Computed values

GaIn2As2Sb (Cm), Ga_Sb⁰ defect, 30-atom cell, from the pure elements
functional: PBE
remark: doubtful
defect formation energy: 1.31 eV

GeBi2Se4 (R3m), Ge_i⁰ defect, 28-atom cell, from the pure elements
functional: PET-OMat-S (machine-learned potential)
remark: doubtful: it includes the strain energy of another functional's geometry
defect formation energy: 1.27 eV

MoSeTe (P-6m2), Se_Te⁰ defect, 24-atom cell, from the pure elements
functional: LDA
remark: doubtful: it includes the strain energy of another functional's geometry
defect formation energy: -0.59 eV

BiSbSeTe2 (Cm), Sb_Se⁰ defect (6-fold site), 30-atom cell, from the pure elements
functional: PBE+D3(BJ)
defect formation energy: 1.24 eV

NaH2As3O9 (P-1), V_O⁰ defect (site 4 of 9), 30-atom cell, from the pure elements
functional: SevenNet-l3i5+D3(BJ) (machine-learned potential)
defect formation energy: 2.69 eV

VNbC (P3m1), B_i⁰ defect, 27-atom cell, from the pure elements
functional: PET-MAD-S 1.6 (machine-learned potential)
defect formation energy: -0.77 eV

inverse Heusler RuMn2Si (F-43m), Ru_Si⁰ defect, 32-atom cell, from the pure elements
functional: PBEsol
remark: doubtful
defect formation energy: 3.19 eV

Sn3Si8Ge (P31m), Ge_Si⁰ defect (next to 1 Ge, 2 Si and 1 Sn), 36-atom cell, from the pure elements
functional: r2SCAN
defect formation energy: -0.13 eV

KLiTe (P4/nmm), neutral Te vacancy, under +1.5% of biaxial strain in the (001) plane, 24-atom cell, from the pure elements
functional: PET-OMat-S (machine-learned potential)
defect formation energy: 4.02 eV

LaAsTe (Pnma), V_As⁰ defect, 24-atom cell, from the pure elements
functional: PET-MAD-S 1.6 (machine-learned potential)
defect formation energy: 1.33 eV

MoW2S6 (Cm), H_i⁰ defect, 36-atom cell, from the pure elements
functional: rVV10
defect formation energy: 1.77 eV

LiInTe2 (P3m1), neutral In vacancy, 36-atom cell, from the pure elements
functional: PET-OMat-S (machine-learned potential)
defect formation energy: 1.77 eV

2H-SnS2 (P-3m1), neutral Sn interstitial, 27-atom cell, S-rich
functional: LDA
remark: doubtful: it includes the strain energy of another functional's geometry
defect formation energy: 2.28 eV

In2GaAlSb4 (P1), neutral Al vacancy, 32-atom cell, from the pure elements
functional: SevenNet-l3i5+D3(BJ) (machine-learned potential)
defect formation energy: 0.96 eV

HgCd3MgTe5 (Imm2), V_Te⁰ defect (site 3 of 5), 30-atom cell, from the pure elements
functional: PBE+D4
remark: doubtful: it includes the strain energy of another functional's geometry
defect formation energy: 3.01 eV

CdTe, V_Te⁰ defect, 32-atom cell, Te-rich
functional: PET-MAD-S 1.6 (machine-learned potential)
defect formation energy: 2.90 eV